Computed values

compound; symmetry; theory; lightness (L*); a* value; CIELAB yellow-blue coordinate b*; C*
CaLaPt₂Si₂; P-3m1; r2SCAN; 80; -3; 9; 10
B2 cobalt monosilicide; -; r2SCAN; 74; 3; -1; 3
HfZr₂Rh₅; Pbam; r2SCAN; 78; 2; 2; 3
PdBi₄; P4/nbm; r2SCAN+rVV10; 85; -1; 3; 3
CaMg₃Zn₃; P6₃/m; r2SCAN; 91; 0.00; 1; 1
In₇Te; Fm-3m; r2SCAN; 90; 0.00; -1; 1
Zr₅GeBi₂; Pbam; r2SCAN; 76; -2; 7; 8
Zr₈Pd₃Cu; P4/mmm; r2SCAN; 83; 1; 2; 2
PdPtAl; Pnma; r2SCAN; 81; -1; 6; 6
RhPd₃; I4/mmm; r2SCAN; 89; -1; 3; 3
BaPdSi2; Pmmn; r2SCAN; 71; 1; 1; 1
Sr2CoTiO6; P4/mmm; r2SCAN+U; 61; -4; 23; 24